Computed values

K₂NbO₆Ru [Imma, orthorhombic] | DFT-PBEsol | density ρ: 4.31 g/cc
monoclinic NaSbS2 [C2/c] | r2SCAN+rVV10 | density ρ: 3.67 g/cc | energy of cohesion: 3.33 eV/atom; vs observed: NaSbS2 (β, NaCl type, high-temperature modification, Fm-3m): density 3.6 g/cm³ (X-ray density)
D019 Ni₃Zr [P6₃/mmc, hexagonal], no spin | DFT-r2SCAN | density ρ: 8.65 g/cc | energy of cohesion: 5.35 eV/atom | electronic DOS g(E_F): 0.326 per eV per atom; vs observed: Ni3Zr (P63/mmc): density 8.3 g/cm³
I₅MnW [Ama2, orthorhombic] | r2SCAN+U+rVV10 | density ρ: 5.25 g/cc | signed distance to the hull of all other phases (positive above): 62 meV per atom
BaMnRuP2 [Cmme] | DFT-r2SCAN | density ρ: 5.84 g/cc | signed distance to the hull of all other phases (positive above): 120 meV per atom | energy of cohesion: 4.61 eV/atom | electronic DOS g(E_F): 0.47 per eV per atom
B₂OsW₂ [Cmmm, orthorhombic], no spin | DFT-r2SCAN | density ρ: 17.09 g/cc | energy of cohesion: 7.46 eV/atom | electronic DOS g(E_F): 0.501 per eV per atom
CdGaY [P6₃mc, hexagonal] | DFT (LDA) | density ρ: 7.18 g/cc | electronic DOS g(E_F): 0.15 per eV per atom
CuUO₄ (copper(II) uranate) [P2₁/c, monoclinic] | r2SCAN+U | density ρ: 7.70 g/cc | signed distance to the hull of all other phases (positive above): 9 meV per atom
As₂HgLi₂Na₂ [P6₃/mmc, hexagonal], no spin | DFT-r2SCAN | density ρ: 3.97 g/cc | energy of cohesion: 2.18 eV/atom
Co₂Sc₂Sn [P4/mbm, tetragonal] | DFT-r2SCAN | density ρ: 6.29 g/cc | signed distance to the hull of all other phases (positive above): 90 meV per atom | energy of cohesion: 4.52 eV/atom | electronic DOS g(E_F): 0.53 per eV per atom
B2 CuSc [Pm3̄m, cubic] | DFT-PBE | density ρ: 5.21 g/cc | signed distance to the hull of all other phases (positive above): -48 meV per atom | energy of cohesion: 4.11 eV/atom | electronic DOS g(E_F): 0.66 per eV per atom
GaGeTe (gallium germanium telluride) [R3̄m, rhombohedral] | r2SCAN+rVV10 | density ρ: 5.38 g/cc | signed distance to the hull of all other phases (positive above): -2 meV per atom | energy of cohesion: 3.47 eV/atom; vs observed: density 5.3 g/cm³ (rhombohedral, directly measured, below X-ray density)